Simulation summary

Q: What does PBEsol on r2SCAN+rVV10 geometries give for a free-standing (-111) film of 6 cation layers cut from monoclinic (P21/c) HfO2 (bare, doped with 1 Ca for Hf and 1 O vacancy per 44 Å² cell, dopants in the second cation layer) (remark: the same calculation in r2SCAN+rVV10 missed its lab check; includes a move of the O vacancy to the surface)?
A: The segregation energy of Ca from the film's middle, negative if favorable is -0.913 eV per Ca.